According to DFT (PBE), a neutral I interstitial in BaSrPI in R3m (28-atom cell, from the pure elements) (remark: doubtful: it includes the strain energy of another functional's geometry) has a formation energy E$_{f}$ of 0.7 eV.

According to PBE+rVV10L, neutral V$_{\mathrm{W}}$ (site 2 of 2) in WSiC$_{2}$ in P3m1 (32-atom simulation cell) has a DOS near E$_{F}$ (about ±0.4 eV) of 0.302 states/eV per atom.

At the r2SCAN+rVV10 level, Sn$_{2}$S$_{3}$Se in Cm shows a cell volume per atom of 24 Å³/atom.

According to PBE+D4, Cu$_{2}$AuAsSeS$_{3}$ in Cm has a DOS near E$_{F}$ (about ±0.4 eV) of 0.480 states/eV per atom and a formation energy referenced to the P-42m phases of AuCu$_{2}$AsS$_{4}$ and AuCu$_{2}$AsSe$_{4}$ of -0.770 meV atom⁻¹.

At the PBE+rVV10L level, Sn$_{3}$S$_{2}$Se$_{4}$ in C2/m shows a calculated lowest direct band-gap energy E$_{dir}$ of 0.668 eV.

At the DFT-LDA level, a (001) film of HfGe2 (about 9 Å thick, with Lu for the outermost Hf) shows a DOS near E$_{F}$ (about ±0.2 eV) of 0.474 states/eV per atom.

At the PET-OMat-S (machine-learned potential) level, a (010) slab of platinum digermanide in Pnnm (film thickness 15.5 Å) shows a surface energy of 0.9 J m⁻².

At the r2SCAN+D3(BJ) level, a 2D slab of HfSSe in P2/m (3-layer) shows an IP of 6.1 eV.